Calculated properties

formula & symmetry & theory & direction-averaged hole mass m$_h$ (harmonic mean) [m0] \\
\hline
lead metaantimonate (PbSb$_2$O$_6$) & No. 12 & LDA+U & 0.995 \\
RbIrS2 & R-3m & r2SCAN+D3(BJ)-ATM & 0.843 \\